Computed values

At the RPBE//rev-vdW-DF2 level, the reaction Ti(N(CH3)2)* + H* → Ti* + HN(CH3)2* on Si/Ti-terminated Ti5Si3(0001) (remark: the program warned about an electronic state; the saddle is only one stage's, and another may be higher; DFT didn't follow the whole path) shows an activation barrier from the separately adsorbed reactants of 1.87 eV.
At the DFT (r2SCAN) level, an O atom (bonded to 2 Ga and 1 Zn; 3.03 Å from the defect) at interstitial H (charge -1; as H on metal; nearest metals Ga at 1.5 Å, Zn at 2.2 Å, Ga at 2.7 Å, Ga at 3.2 Å and Zn at 3.7 Å) in amorphous gallium zinc oxide with an atomic Ga:Zn ratio of 2:1 (remark: such values missed their lab check; a learned potential made the glass; usually not the lowest form at this charge) shows a quadrupole coupling C_Q of ¹⁷O of 3.95 MHz and a field-gradient asymmetry η of 0.54.
According to PBEsol on r2SCAN geometries, the recoil ejection of In from the surface of bare InP(110) (kick along the outward normal to the In atom, which has 3 In-P bonds to the surface and lies 0.64 Å below the highest atom, 1.47 nm² cell at 0 K) (remark: not checked against measurements) has a frozen-atom removal energy (to take neutral In far away with every atom frozen) of 6.35 eV.
According to ωB97M-V/C-PCM//B3LYP-D4, H3PO4-mediated Si–N bond breaking with H3O⁺ participation in the Si(NH2)2F-N(SiH3)2 cluster model of SiN_x in aqueous media (3 further explicit waters, etchant at 1 mol/L, its parts already together, associative path) (remark: this method missed its lab check; the change with temperature is unreliable; probably overstates the barrier, as another protonated group would leave first; ωB97M-V's Si-N barriers are far below those from measured etch rates) has a log10 of the Eyring rate per bond in s⁻¹ (80 °C, 1 mol/L of preassociated etchant) of 6.8 and a log10 of the Eyring rate per bond in s⁻¹ (160 °C, 1 mol/L of preassociated etchant) of 7.7.
At the HISS level, nitrogen substituting for oxygen near the interface of amorphous Al2O3 on amorphous InGaZnO4 (6.5 Å into the amorphous InGaZnO4 from interface 1) (remark: one site in one model; shallow levels aren't counted; includes a wider rearrangement of the stack; a lower state of another sort isn't counted; its depth differs with its charge) shows a stable charge with the Fermi level at the VBM of amorphous InGaZnO4 of 7 e.
At the r2SCAN+rVV10 level, the reaction Zr(OH)* + 3 F* → Zr vacancy + ZrF3(OH)(g) at a top Zr atom (originally bonded to 6 F; already out on the surface, 6.4 Å from its lattice site) on fluorinated monoclinic ZrO2(-111), with 18.0 F per nm² (in a rebuilt form of the surface, 1.33 nm² cell) (remark: not checked against measurements; includes a rearrangement of the surface; the surface has many rebuilt forms, and lower ones may exist; the surface is metastable, as it has a lower form) shows a desorption energy of the etch product of 2.86 eV.
At the harmonic transition-state theory on rev-vdW-DF2 level, the reaction Rh(acac)(cod)* → Rh(CH3C(O)CHC(CH2)O)(cod)* + H* on Rh(111) precovered with 23.5 B per nm² (1.57 nm² cell, acac: acetylacetonate, cod: 1,5-cyclooctadiene) (remark: this method missed its lab check on clean surfaces' barriers; the surface itself rearranges; an adsorbed state may be short-lived; the layer has a lower arrangement that the search missed; the search may have missed a lower arrangement of the layer; may be too fast, as any rise to the separated fragments isn't counted) shows a log10 of the forward rate constant in s⁻¹ (200 °C) of 0.9, a log10 of the forward rate constant in s⁻¹ (300 °C) of 2.8 and a log10 of the forward rate constant in s⁻¹ (400 °C) of 4.2.
According to HSE06+D3(BJ), an S vacancy near the interface of amorphous SiO2 on monolayer MoS2 (1.5 Å into the monolayer MoS2 from interface 1, at a site bonded to 3 Mo) (remark: one site in one model; a broken-symmetry spin state; this method missed its lab check) has an effective correlation energy U (charge 0) of 1.50 eV.
At the RPBE level, one adsorbed manganese atom at a step with a triangular microfacet (B type) on the (111) surface of gold (remark: the same calculation in r2SCAN+rVV10 missed its lab check on metal adatoms; the adatom is metastable, as it's lower once it enters or rearranges the surface) shows an adsorption energy at the step's foot, from the free atom (negative if bound) of -2.872 eV.
At the r2SCAN molecular dynamics level, one impact of a neutral 25 eV Ar atom on uncovered amorphous InGaZnO4 surface (incident along the normal, aimed at a point 0.1 Å from the middle of the widest gap between the top atoms, on a line that passes 1.13 Å from O 1.8 Å below the top and 1.83 Å from Zn 2.4 Å below the top, slab at 0 K, depths below the host's highest atom, negative above it) (remark: one trajectory, not a mean; a learned potential made the glass) shows a distance from the projectile to its nearest atom (at 1.2 fs) of 3.31 Å, a distance from the projectile to its nearest atom (at 7.1 fs) of 2.71 Å, a distance from the projectile to its nearest atom (at 13.1 fs) of 2.16 Å, a distance from the projectile to its nearest atom (at 19.4 fs) of 1.79 Å, a distance from the projectile to its nearest atom (at 26.6 fs) of 1.96 Å and a distance from the projectile to its nearest atom (at 34.2 fs) of 1.85 Å.
According to r2SCAN ΔSCF on r2SCAN+rVV10 geometries, a Ru atom (bonded to H and 6 C, and to 2 Si and Ni of the surface) of intact adsorbed RuCp2 on bare NiSi(010), in the setting Pnma, whose b is the shortest axis (coverage 0.89 per nm²) (remark: its lab check passed, but had no case like this; the thin slab distorts; the surface is metastable, as it has a lower form; partly dissociated, with a bond stretched by over 18%; its calibration, in a metal, may not carry over; less sure for a transition metal in a compound) has a core-level Ru 3d5/2 binding energy (from the Fermi level, calibrated to one measured line) of 280.08 eV.
According to rev-vdW-DF2, a WSe2/CuBiP2Se6 heterostructure (monolayer on polar monolayer) (2×2 on 1×1 cells, the polar layer strained to fit, as the polar layer's dipole switches from away from WSe2 to toward it) (remark: not checked against measurements; sensitive to the choice of valence shells) has a change in energy of -1.04 meV/Å².
At the CCSD(T)//ωB97X-D3(BJ) level, the gas-phase ion-pair formation e⁻ + MgCpCl → MgCp⁺ + Cl⁻ + e⁻ (remark: not checked against measurements) shows a thermochemical threshold energy at 0 K of 7.92 eV.
According to transition-state theory on RPBE with r2SCAN+rVV10's prefactor, one adsorbed nickel atom at a step with a triangular microfacet (B type) on the (111) surface of copper (remark: the same calculation in r2SCAN+rVV10 missed its lab check on barriers; the prefactor is assumed, and may be tenfold off) has a rate per path of descending the step by exchange (25 °C) of 4.6e+10 s⁻¹ and a rate per path of descending the step by exchange (100 °C) of 9.9e+10 s⁻¹.
According to optB86b-vdW on r2SCAN geometries, substitutional vanadium on the aluminum site in tetragonal Al3Ru2 (I4/mmm, #139) (the lowest of the inequivalent sites, rich limits set by the pure elements or spontaneous vacancies, ignoring other compounds) (remark: not checked against measurements) has a solution energy (Ru-rich, V from bulk V) of -0.65 eV and a solution energy (Al-rich, V from bulk V) of 0.47 eV.
At the optB88-vdW//rev-vdW-DF2 level, the reaction Al(CH3)3* → Al(CH3)2* + CH3* on Al-terminated γ-TiAl(110) precovered with 8.8 CH3 per nm² (1.37 nm² cell) (remark: the same calculation in rev-vdW-DF2 missed its lab check on clean surfaces' barriers; the layer has a lower arrangement that the search missed; the saddle has no imaginary mode on a rigid slab; the surface itself rearranges; the layer rearranges into a higher form than its reference, and a lower one may exist; the search may have missed a lower arrangement of the layer; may include a further rebuilding of the surface; the layer is metastable; it binds differently on the clean surface) shows an energy of the transition state less that on the clean surface, both relative to the gas of 2.79 eV.
According to LAK on r2SCAN geometries, an O atom (bonded to 3 Ga at 1.84 to 2.01 Å) (the higher in coupling of 2 such) in amorphous gallium zinc oxide with an atomic Ga:Zn ratio of 5:1 (defect-free, quenched sample 8) (remark: such values missed their lab check; a learned potential made the glass) has a quadrupole coupling C_Q of ¹⁷O of 4.38 MHz.
At the r2SCAN with HSE06 band edges + a hydrogenic model with r2SCAN's band mass level, Br on O's site in cubic SrTiO3 (Pm-3m) (in the growth that favours it most, with chemical potentials relative to the elements of -2.48 eV for Br and -4.68 eV for O) (remark: not converged with the cell's size; not checked against measurements) shows a formation energy with Fermi level at valence band top (charge 0) of 3.70 eV.
At the r2SCAN-D4//ωB97X-D3(BJ) level, the gas-phase proton-transfer reaction GeCl(OH)3 + H2O → Ge(OH)4 + HCl shows a reaction enthalpy at 298 K of 25.0 kJ/mol.
According to HSE06 on r2SCAN geometries, BP (F-43m) with O on 6.25% of the P sites (2.7×10²¹ cm⁻³) (periodic array of neutral dopants, at the undoped r2SCAN lattice, site symmetry 3m, no spin-orbit coupling) (remark: not checked against measurements) has a shift on doping of the lowest level into which the conduction band edge splits (minority spin) of -0.135 eV, a spectral weight of the lowest level into which the conduction band edge splits (minority spin) of 58 %, a shift on doping of the second-lowest level into which the conduction band edge splits (minority spin) of 0.591 eV and a spectral weight of the second-lowest level into which the conduction band edge splits (minority spin) of 35 %.
At the hybrid DFT (HSE06) level, the Co_Li defect in LiNbO3-type lithium tantalate (with the pure elements as reservoirs) (remark: a hybrid suits this metal reservoir poorly; not checked against measurements) shows a formation energy with Fermi level at valence band top (charge 0) of 2.77 eV.
According to harmonic transition-state theory on r2SCAN+rVV10//rev-vdW-DF2, Co(CH2CHCH2)(CO)3* → Co(CH2CHCH)(CO)3* + H* on the Si-terminated CoSi2(111) surface with 2.7 N(CH3)2/nm² preadsorbed (1.49 nm² cell) (remark: the same calculation in rev-vdW-DF2 missed its lab check on clean surfaces' barriers; any barrier to entering the layer is left out; may be too fast, as any rise to the separated fragments isn't counted) has a log10 of the reaction probability per collision from the gas (300 °C, if the layer doesn't block it) of -0.1.
According to HSE06 ΔSCF on r2SCAN geometries, the N_C-N_C complex in 4H-silicon carbide (4H polytype, charge 0, on the C site with 4 Si at 1.89 Å and the C site with 4 Si at 1.88 to 1.90 Å, atom: N with 4 Si at 1.82 to 2.02 Å, part of the defect) (remark: such values missed their lab check) has a core-level N 1s binding-energy shift (relative to N on C's site at charge +1) of -1.06 eV.
According to optB88-vdW//rev-vdW-DF2, the reaction MoI4* → MoI3* + I* on Si-terminated tetragonal MoSi2(112) precovered with 6.5 CH3 per nm² (1.24 nm² cell) (remark: the same calculation in rev-vdW-DF2 missed its lab check on clean surfaces' barriers; the surface itself rearranges; the layer has a lower arrangement that the search missed; the barrier may be far too high, as the path may not begin at the reactant's lowest pose; the layer rearranges into a higher form than its reference, and a lower one may exist; close to its periodic image, so may depend on the cell's size; may include a further rebuilding of the surface; getting through the layer probably has a higher barrier) has an activation barrier from the adsorbed reactant of 1.06 eV.